First-principles data

Task: estimate the r2SCAN ΔSCF on r2SCAN+rVV10 geometries result for an N atom (bonded to 2 N, and to Rh of the surface) of intact adsorbed benzotriazole on bare Rh(111) (coverage 1.01 per nm²) (remark: its lab check passed, but had no case like this).
Answer: N 1s binding energy (referenced to the Fermi level, calibrated to one measured line) 399.15 eV

Task: estimate the RPBE result for diffusion of the Al vacancy along the Σ3 (112)[1-10] symmetric tilt grain boundary in L12 Al3Sc (remark: not checked against measurements).
Answer: energy of the defect at the boundary minus that of the same defect in bulk Al₃Sc -0.19 eV

Task: estimate the B2GP-PLYP-D3(BJ)//ωB97X-D3(BJ) result for the gas-phase dissociation ZnMe(iPr) → ZnMe + iPr (remark: not checked against measurements).
Answer: bond dissociation energy (BDE) at 0 K 2.61 eV

Q: What does RPBE//rev-vdW-DF2 give for the reaction CH3C(CH2)C(CH2)(CH3)O* → dmbd* + O* on Ru(10-11) (dmbd: 2,3-dimethylbutadiene) (remark: not checked against measurements)?
A: The surface reaction energy ΔE, each adsorbate in its own cell is -1.24 eV.

Task: estimate the LAK on r2SCAN geometries result for an O atom (bonded to 2 In and 1 Zn; 3.11 Å from the defect) at an O vacancy holding one H (charge +1; as H on metal; the missing O was bonded to 2 In and 1 Zn; nearest metals Zn at 1.9 Å, In at 2.1 Å, In at 2.3 Å, Ga at 3.2 Å and Ga at 3.3 Å) in amorphous InGaZnO₄ quenched at 270 K/ps (remark: such values missed their lab check; a learned potential made the glass).
Answer: ¹⁷O C_Q 5.46 MHz

Task: estimate the r2SCAN+rVV10 result for a cubic HfO₂ (111) slab model (space group P-43m, 5 cation layers, no substrate) (adsorbate density 4 H₂O/44 Å² on each face) (remark: not checked against measurements; the film left that phase as it relaxed, and what it became depends on the search).
Answer: surface excess stress per side of the slab, parallel to the 7.16 Å cell axis (negative if compressive) -4.72 N/m, surface excess stress per side of the slab, at right angles to the 7.16 Å cell axis (negative if compressive) 4.88 N/m and abs. excess shear stress (per face, along the 7.16 Å cell axis) 3.62 N/m

Q: What does PBEsol ΔSCF on r2SCAN+rVV10 geometries give for an I atom (bonded to Sn; one of 4 alike) of gaseous tin tetraiodide (SnI4) (free molecule)?
A: The vacuum-referenced I 3d5/2 core-level binding energy calibrated against one experimental peak is 626.36 eV and the I 3d5/2 binding energy shift relative to I bonded to H in gas-phase HI is -1.20 eV.

Task: estimate the optB88-vdW//rev-vdW-DF2 result for the step in which adsorbed Al(CH₃)₂ and adsorbed RuCl₂(CO)₃ react to give adsorbed Al(CH₃)₂Cl and adsorbed RuCl(CO)₃ on Al-terminated RuAl(100) (remark: this method puts whole depositions too far uphill).
Answer: surface reaction energy ΔE, each adsorbate in its own cell -1.18 eV